Simulation summary

ThB6 in Pm-3m, (311) surface plane, slab thickness = 6.2 Å by r2SCAN+D4 => work function φ 4.30 eV [measured: ThB6 (Pm-3m): work function 2.92 eV (Richardson plot, thermionic emission)]
SrB6 in Pm-3m, (110) surface plane, slab thickness = 14.7 Å by GGA-PBEsol => avg. NN distance rNN 1.876 angstrom, film thickness t from the outermost nuclear positions 13.50 angstrom, minimum interatomic distance 1.631 angstrom
MgZn4SSe4 in R3m, v(Se)^× center (site 1 of 4), relative to the pure elements, supercell of 30 atoms by SevenNet-0+D3(BJ) (machine-learned potential) => formation enthalpy 3.92 eV
CoSe in P63/mmc, (10-10) surface, 12.3 Å film by GGA-PBE => average DOS within approximately ±0.2 eV of the Fermi level 0.888 states/eV per atom
BaIn4 in I4/mmm, (100) surface plane, slab thickness = 9.9 Å by r²SCAN => work function φ 3.80 eV
Sr2TiRuO6 in I4/m by LAK => average DOS within approximately ±0.4 eV of the Fermi level 0.199 states/eV per atom, electron spin polarization in an energy window around EF -99.15 %, largest atomic spin magnetic moment 1.417 μB
WP in P-6m2, P(W)^× center, P-rich case, periodic cell with 36 atoms by SevenNet-0 (machine-learned potential) => formation enthalpy 0.21 eV
AlInGa2Sb4 in Cm by r²SCAN (remark: doubtful: it includes the strain energy of another functional's geometry) => energy of mixing ΔE_mix (reference states: InGaSb2 and AlGaSb2, both in space group Cm) 2.076 meV per atom
TiNi2Al in Fm-3m, (110) surface, 6.3 Å film by GGA-PBE => specific surface energy 1.80 J/m²
beta-Ta2N, (10-10) surface plane, slab thickness = 13.7 Å by GGA-PBEsol => work function φ 4.13 eV
HfTaNb2C4 in Cmmm, O(C) center (next to 2 Hf, 2 Nb and 2 Ta), doped with 6.25% oxygen by LDA => average DOS within approximately ±0.4 eV of the Fermi level 0.295 states/eV per atom
GeSb2Se4 in R3m by LDA => G_VRH 32.06 GPa, aggregate Young's modulus Y (VRH) 78.98 GPa, single-crystal elastic constant C11 105.4 GPa, single-crystal elastic constant C12 28.72 GPa, single-crystal elastic constant C13 31.11 GPa
Cd2I3Cl in R-3m, Cd(i)^× center, relative to the pure elements, supercell of 24 atoms by PBE+D3(BJ) => formation enthalpy 1.32 eV
Bi2TeI in R-3m, As substituting for Te, 1 in 8 by r2SCAN+D3(BJ) => unit-cell parameter a 4.372 angstrom, unit cell dimension c 54.19 angstrom, doped-site bond distance d_avg, averaged over the 3 nearest neighbours 2.832 angstrom, per-atom volume change ΔV/V0 -2.311 %
GeSn3O8 in R3m by GGA-PBEsol => formation energy from the elements -1.31 eV/atom
Cu2SnS3 in Cc, (010) surface plane, slab thickness = 5.7 Å by GGA-PBE (remark: doubtful) => work function φ 4.81 eV
alpha-Sn in Fd-3m, (110) surface, 6.9 Å film, hydrogen-capped by GGA-PBEsol => CBM depth below vacuum 3.84 eV
InGaAlP3 in Imm2, (010) surface plane, slab thickness = 5.9 Å by PET-OMat-S (machine-learned potential) => specific surface energy 0.77 J/m²
GeCrTe3, Al(Cr) center in a sheet, doped with 25% aluminum by HSEsol => ionization energy 5.41 eV
PtCu4 in Immm, (001) surface plane, slab thickness = 19.5 Å by GGA-PBEsol => average DOS within approximately ±0.2 eV of the Fermi level 0.387 states/eV per atom
Sn2S3Se in Pm, 2D sheet, 1 monolayer by SCAN (remark: doubtful) => ionization energy 6.71 eV
TaNbW2O8 in Cmmm by LDA => formation energy from the elements -2.64 eV/atom
Na2Li4CdCl8 in I4/mmm by HSE (remark: doubtful: it includes the strain energy of another functional's geometry) => energy of mixing ΔE_mix (reference states: Na6CdCl8 and Li6CdCl8, both in space group Fm-3m) 23.39 meV per atom
W3MoSe6Te2 in P3m1, Sb(Te) center (site 2 of 2), 1-in-8 replacement by r2SCAN+rVV10 (remark: doubtful: the moment doesn't fit the electron count, so bands are partly filled on this k-mesh) => total spin moment ms of the cell 0.500 μB, largest atomic spin magnetic moment 0.060 μB